## gas-phase dissociative electron attachment e⁻ + iPrCpH → C7H9⁻ (SMILES C[CH]C1=CC=CC1) + CH3, parent molecule: 1-isopropylcyclopentadiene
CCSD(T)//ωB97X-D3(BJ) results
remark: not checked against measurements
reaction threshold energy from thermochemistry at 0 K: 2.41 eV

## the gas-phase ion-pair formation e⁻ + SiF3(OPh) → SiF3⁻ + OPh⁺ + e⁻
B2GP-PLYP-D3(BJ)//ωB97X-D3(BJ) results
remark: not checked against measurements
reaction threshold energy from thermochemistry at 0 K: 10.80 eV

## reaction SnCl4(NH3)(g) + e⁻ → SnCl3(NH3)⁻(g, weakly bound fragment complex) + Cl(g)
PBE0-D3(BJ)//ωB97X-D3(BJ) results
remark: not checked against measurements
reaction threshold energy from thermochemistry at 0 K: -0.17 eV

## SiCl2(OH)⁺ + OH + 2e⁻ channel in electron ionization of gas-phase SiCl2(OH)2
PBE0-D3(BJ)//ωB97X-D3(BJ) results
remark: not checked against measurements
reaction threshold energy from thermochemistry at 0 K: 13.02 eV

## the gas-phase dissociative electron attachment e⁻ + SiHFClBr → SiHFCl⁻ + Br
CCSD(T)//ωB97X-D3(BJ) results
remark: not checked against measurements
reaction threshold energy from thermochemistry at 0 K: 2.04 eV

## dissociative attachment process e + IrO2H → O + Ir(O)H⁻ in the gas phase
r2SCAN-D4//ωB97X-D3(BJ) results
remark: not checked against measurements
reaction threshold energy from thermochemistry at 0 K: 4.15 eV

## dissociative ionization of gaseous Ti(NH2) to Ti + NH2⁺ + 2 e⁻ by electron impact
B2GP-PLYP-D3(BJ)//ωB97X-D3(BJ) results
remark: not checked against measurements; a ground state's spin is unsure
reaction threshold energy from thermochemistry at 0 K: 14.31 eV

## gas-phase dissociative ionization e⁻ + BH(NMe2)2 → B(NMe2)2⁺ + H + 2 e⁻
B2GP-PLYP-D3(BJ)//ωB97X-D3(BJ) results
remark: not checked against measurements
reaction threshold energy from thermochemistry at 0 K: 9.28 eV

## gas-phase dissociative electron attachment e⁻ + SiMe2(NH2)2 → SiMe(NH2)2 + CH3⁻
ωB97M-V//ωB97X-D3(BJ) results
remark: not checked against measurements
reaction threshold energy from thermochemistry at 0 K: 3.98 eV

## gas-phase reaction e + Sc(SiH3)Cl2 → SiH3⁺ + ScCl2 + 2e
PBE0-D3(BJ)//ωB97X-D3(BJ) results
remark: not checked against measurements
reaction threshold energy from thermochemistry at 0 K: 10.65 eV

## gas-phase dissociative electron attachment e⁻ + Ni(CO)3(CNMe) → Ni(CO)3 + CNMe⁻ (as loosely held pieces), CNMe: methyl isocyanide
r2SCAN-D4//ωB97X-D3(BJ) results
remark: not checked against measurements
reaction threshold energy from thermochemistry at 0 K: 1.61 eV

## gas-phase dissociative ionization e⁻ + GaCl(OiPr) → Ga(OiPr) + Cl⁺ + 2 e⁻
ωB97M-V//ωB97X-D3(BJ) results
remark: not checked against measurements
reaction threshold energy from thermochemistry at 0 K: 15.09 eV

## gas-phase DEA reaction SiHFBr2 + e⁻ → SiHBr2 + F⁻
PBE0-D3(BJ)//ωB97X-D3(BJ) results
remark: not checked against measurements
reaction threshold energy from thermochemistry at 0 K: 3.01 eV

## gas-phase dissociative electron attachment e⁻ + AlF3(OMe2) → AlF3⁻ + Me2O
r2SCAN-D4//ωB97X-D3(BJ) results
remark: not checked against measurements
reaction threshold energy from thermochemistry at 0 K: 0.47 eV

## gas-phase dissociative electron attachment e⁻ + AlMe(NEtMe) → Al(NEtMe) + CH3⁻
ωB97M-V//ωB97X-D3(BJ) results
remark: not checked against measurements
reaction threshold energy from thermochemistry at 0 K: 1.48 eV

## gas-phase dissociative ionization e⁻ + Mo(NCMe)2 → Mo(NCMe) + MeCN⁺ + 2 e⁻, NCMe: acetonitrile
B2GP-PLYP-D3(BJ)//ωB97X-D3(BJ) results
remark: not checked against measurements
reaction threshold energy from thermochemistry at 0 K: 12.54 eV

## the gas-phase ion-pair formation e⁻ + SiH3(SMe) → SiH3⁺ + SMe⁻ + e⁻
ωB97M-V//ωB97X-D3(BJ) results
remark: not checked against measurements
reaction threshold energy from thermochemistry at 0 K: 9.79 eV

## the gas-phase dissociative electron attachment e⁻ + In(allyl)2 → In(allyl)⁻ + allyl
PBE0-D3(BJ)//ωB97X-D3(BJ) results
remark: not checked against measurements
reaction threshold energy from thermochemistry at 0 K: 0.04 eV

## gas-phase DEA reaction PFBr + e⁻ → PBr + F⁻
PBE0-D3(BJ)//ωB97X-D3(BJ) results
remark: not checked against measurements
reaction threshold energy from thermochemistry at 0 K: 1.48 eV

## the gas-phase dissociative ionization e⁻ + RhCl(CO) → Rh(CO) + Cl⁺ + 2 e⁻
r2SCAN-D4//ωB97X-D3(BJ) results
remark: not checked against measurements; a ground state's spin is unsure
reaction threshold energy from thermochemistry at 0 K: 16.56 eV

## gas-phase dissociative ionization e⁻ + Ta(NtBu)(NMe2) → Ta(NMe2) + NtBu⁺ (rearranged) + 2 e⁻
ωB97M-V//ωB97X-D3(BJ) results
remark: not checked against measurements
reaction threshold energy from thermochemistry at 0 K: 11.77 eV

## gas-phase ion-pair formation e⁻ + Re(O)Me → ReO⁻ + CH3⁺ + e⁻
r2SCAN-D4//ωB97X-D3(BJ) results
remark: not checked against measurements
reaction threshold energy from thermochemistry at 0 K: 12.00 eV

## gas-phase dissociative ionization e⁻ + ZnMe(NC4H8) → Zn(NC4H8)⁺ + CH3 + 2 e⁻, ligand: pyrrolidino
B2GP-PLYP-D3(BJ)//ωB97X-D3(BJ) results
remark: not checked against measurements
reaction threshold energy from thermochemistry at 0 K: 10.17 eV

## gas-phase dissociative electron attachment e⁻ + MoCl3(NMe2) → MoCl3 + NMe2⁻
ωB97M-V//ωB97X-D3(BJ) results
remark: not checked against measurements
reaction threshold energy from thermochemistry at 0 K: 2.30 eV